Computed values

compound	system	method	remark	average Born effective charge of Zn along the a axis [e]	average Zn Born charge Z* parallel to b [e]	mean zinc Born dynamical charge along c [e]	average Born effective charge of O along the a axis [e]	average O Born charge Z* parallel to b [e]	mean oxygen Born dynamical charge along c [e]
SrHfO3 perovskite (1 Zn_Hf + 1 O vacancy per 8 f.u.)	lowest arrangement found, stress-free, space group P1, pseudocubic axes a ≤ b ≤ c	PBEsol on r²SCAN+rVV10 geometries	not checked against measurements	1.51	2.75	2.77	-2.56	-2.66	-2.67